Simulation summary

Compound, Case, Functional, Remark, Result
"1,2,4-triazole adsorbed on amorphous Si3N4 with 4.3 NH2 and 4.3 NH per nm²", "coverage 0.86 per nm², intact", rev-vdW-DF2//r²SCAN+rVV10, "not checked against measurements; one small patch, and a learned potential made the glass; the surface is metastable, as it has a lower form", adsorption energy (negative if bound) -1.02 eV
"SiF2 adsorbed on fluorinated monoclinic HfO2(-111), with 18.3 F per nm²", "coverage 0.76 per nm², intact", rev-vdW-DF2//r²SCAN+rVV10, "not checked against measurements; the surface is metastable, as it has a lower form; a bond of the surface opens", adsorption energy (negative if bound) -0.68 eV
RuO4 adsorbed on Ru(0001) precovered with 7.9 H per nm², 1.02 nm² cell, optB88-vdW//rev-vdW-DF2, the same calculation in rev-vdW-DF2 missed its lab check on clean surfaces; an adsorbed state may be short-lived; it may split as it lands, adsorption energy E_ads (negative = bound) -4.29 eV
"SiO(ads) on Si-terminated TiSi2(111), C54 phase", -, r²SCAN+rVV10//rev-vdW-DF2, the same calculation in rev-vdW-DF2 missed its lab check, "adsorption energy E_ads (negative = bound) -2.55 eV; formation energy E_f with respect to gaseous H2O, SiH4 and H2 -0.80 eV"